Simulation summary

- α-cristobalite SiO2(101) surface with 4.9 single silanol groups per nm², band of the umbrella of CH3 bonded to N (one mode per cell) at the reacting site before the step O-Hf(C5H5)(NMe2)(OH)* + H2O → O-Hf(C5H5)(OH)2* + HNMe2 (earlier: HfCp(NMe2)3 binds at O-H and loses NMe2 as HNMe2, then H2O replaces the grafted group's NMe2 with OH, releasing HNMe2), lateral cell size 1.6 nm²: rev-vdW-DF2 (remark: such values missed their lab check in r2SCAN+rVV10) harm. freq. 1394 1/cm